Simulation summary

Crystal & System & Theory & Remark & Result \\
\hline
c-ZrO$_2$ (111) slab in vacuum (Fm-3m, 5 cation layers) & per face and per 45 Å² cell: 2 O exchanged, each for 2 F & PBEsol on r2SCAN+rVV10 geometries & not checked against measurements; the film left that phase as it relaxed, and what it became depends on the search; the bare film was held to its symmetry & substitution energy per O replaced with 2 F, relative to the clean slab, with HF as reactant and H$_2$O as by-product (negative if exothermic) -2.136 eV \\
vacuum-separated HfO$_2$ (112) slab containing 8 cation planes and constructed from the tetragonal structure (space group P42/nmc) & indexed with a = 3.6 Å, b = 3.6 Å, c = 5.2 Å, 2 × (O → 2 F) per 36 Å² surface cell on each side & one-shot HSE06 on r2SCAN+rVV10 orbitals and geometries & not checked against measurements; the bare film is only metastable; it may have no barrier to the lower form; only metastable & substitution energy per O replaced with 2 F, relative to the clean slab, with HF as reactant and H$_2$O as by-product (negative if exothermic) -2.701 eV; shift in bulk-based ionization potential from the bare-slab value (averaged over both surfaces) 3.29 eV \\
vacuum-separated Hf$_{0.5}$Zr$_{0.5}$O$_2$ (110) slab containing 6 cation planes and constructed from the tetragonal structure (space group P42/nmc) & indexed with a = 3.6 Å, b = 3.6 Å, c = 5.2 Å, alternating Hf/Zr layers, coverage of 2 NH$_3$ per 26 Å² surface cell on each side & HSE06 on r2SCAN+rVV10 geometries & not checked against measurements; the bare film is only metastable; it may have no barrier to the lower form; only metastable & integral adsorption energy per NH$_3$, starting from the uncovered film (negative for exothermic uptake) -0.639 eV \\